| Crystal | System | Method | Remark | Initial-state Si 2p binding-energy shift caused by the defect (one atom 3.0 Å from the defect's centre) [eV] | Initial-state Si 2p binding-energy shift caused by the defect (one atom 3.1 Å from the defect's centre, the 3rd highest in value of 3 sorts there) [eV] | Initial-state Si 2p binding-energy shift caused by the defect (one atom 3.1 Å from the defect's centre, the 2nd highest in value of 3 sorts there) [eV] | Initial-state Si 2p binding-energy shift caused by the defect (one atom 3.1 Å from the defect's centre, the highest in value of 3 sorts there) [eV] | Initial-state O 1s binding-energy shift caused by the defect (one atom 3.1 Å from the defect's centre, the lower in value of 2 sorts there) [eV] | Initial-state O 1s binding-energy shift caused by the defect (one atom 3.1 Å from the defect's centre, the higher in value of 2 sorts there) [eV] |
|---|---|---|---|---|---|---|---|---|---|
| SiO2 on (110)-oriented Si | Si dangling bond (backed by three O) (charge +1; 4.0 Å into the amorphous SiO2 from the interface; nearest its centre are Si at 0.0 Å, O at 1.6 Å and O at 1.6 Å) in a stack | PBEsol on HSE06 geometries | atoms' shifts narrowly missed their lab check; one small model of the interface; atoms move off their sites | 0.65 | 0.56 | 1.32 | 1.48 | 0.48 | 0.90 |